ωB97X-D3(BJ) predicts that gaseous IrCp(CO)(CNMe) (name: carbonyl(cyclopentadienyl)(methyl isocyanide)iridium) has a shortest Ir–C bond length (central atom to ligand) of 1.841 Å, a maximum centre-to-ligand Ir–C distance of 2.295 Å, a C–Ir–C interatomic angle of 88 deg, a lowest value of ∠C–Ir–Cp of 134 deg and a largest C–Ir–Cp(centroid) angle of 138 deg.